Ta<sub>8</sub>Au (I4/mmm); DFT (r2SCAN); free-carrier plasma frequency: 4.54 eV; root-mean-square Fermi velocity: 4.63 ×10⁵ m/s; ρ·λ: 11.6 ×10⁻¹⁶ Ω m²; smallest intraband plasma frequency: 3.77 eV; ħω_p (max): 5.77 eV; figure of merit ρλ along the optimal transport axis: 7.03 ×10⁻¹⁶ Ω m²